First-principles data

compound; symmetry; system; theory; result
rhombohedral graphite (C); R-3m; started as R-3m (form 2); r2SCAN+rVV10; ΔE (vs. P63/mmc phase) 0.21 meV atom⁻¹
orthorhombic LiMgN; -; -4.5% (100) biaxial strain, out-of-plane dimension fixed; GGA-PBEsol; "energy difference ΔE with respect to the unstrained lattice 37.83 meV atom⁻¹; mean in-plane stress σ_∥ (positive = tensile) -13.99 GPa"